Computed values

Crystal; Case; Method; Remark; Shortest axis of the pseudocubic unit cell [Å]; Intermediate edge length of the pseudocubic cell [Å]; Longest pseudocubic lattice parameter [Å]
noncentrosymmetric orthorhombic Pca2₁ polymorph of HfO2; in-plane lattice fixed to the polar phase's (101) plane at +3% biaxial strain, most stable orientation of this phase; GGA-PBEsol; not checked against measurements; 5.053; 5.168; 5.250